[r2SCAN meta-GGA] a-In-Ga-O (cation ratio In:Ga = 1:1), O atom (bonded to 2 In and 1 Ga; 3.10 Å from the defect) at an O vacancy holding one H (charge +1; as H on metal; the missing O was bonded to 1 In and 2 Ga; nearest metals Ga at 1.6 Å, In at 2.2 Å, Ga at 2.8 Å, In at 3.4 Å and Ga at 3.6 Å) (remark: such values missed their lab check; a learned potential made the glass; includes a lasting rearrangement of the glass): ¹⁷O quadrupolar coupling constant C_Q = 4.74 MHz, electric field gradient asymmetry parameter = 0.30